DFT results

r2SCAN + T-matrix and Boltzmann transport gives Ru on C's site in C (Fd-3m) (charge +1, 1 unpaired electron, no free-carrier scattering, 1e20 defects/cm³) (remark: this method missed its lab check on dopants that give free carriers; leaves out scattering by the defect's spin or reorientation; rough, as its electronic state depends on the k-points; sensitive to a small gap between the defect's levels) an average mass-only phonon-defect scattering rate at 4 THz of 3.8 ns⁻¹, an average mass-only phonon-defect scattering rate at 6 THz of 50 ns⁻¹, an average mass-only phonon-defect scattering rate at 8 THz of 750 ns⁻¹, an average mass-only phonon-defect scattering rate at 12 THz of 130 ns⁻¹, an average mass-only phonon-defect scattering rate at 16 THz of 63 ns⁻¹ and an average mass-only phonon-defect scattering rate at 24 THz of 76 ns⁻¹.
HSE06 (partly with r2SCAN force constants) + T-matrix and Boltzmann transport predicts that As on O's site in bixbyite In2O3 (Ia-3) (charge +3, As relaxed off the site, like an interstitial beside a vacancy, no free-carrier scattering, 1e20 defects/cm³) (remark: the same calculation in r2SCAN missed its lab check on dopants that give free carriers) has an average mass-only phonon-defect scattering rate at 0.5 THz of 0.0039 ns⁻¹, an average mass-only phonon-defect scattering rate at 1 THz of 0.063 ns⁻¹, an average mass-only phonon-defect scattering rate at 1.5 THz of 0.34 ns⁻¹, an average mass-only phonon-defect scattering rate at 2 THz of 1.2 ns⁻¹, an average mass-only phonon-defect scattering rate at 3 THz of 5.1 ns⁻¹ and an average mass-only phonon-defect scattering rate at 4 THz of 7.8 ns⁻¹.
PBEsol (partly with r2SCAN force constants) + T-matrix and Boltzmann transport predicts that Rh on Ga's site in beta-Ga2O3 (C2/m) (octahedral Ga site, neutral, 1e20 defects/cm³) (remark: the same calculation in r2SCAN missed its lab check; the longest shear waves are probably too slow) has an average mass-only phonon-defect scattering rate at 1 THz of 0.022 ns⁻¹.
HSE06 (partly with r2SCAN force constants) + T-matrix and Boltzmann transport predicts that an Y-for-Zn substitution in GaInO₄Zn (R3m, No. 160) (ordered model, q = +1, n_def = 1×10²⁰ cm⁻³, without phonon-carrier scattering) (remark: the same calculation in r2SCAN missed its lab check on dopants that give free carriers; the real, disordered material conducts heat much less well) has an average mass-only phonon-defect scattering rate at 1.5 THz of 0.076 ns⁻¹.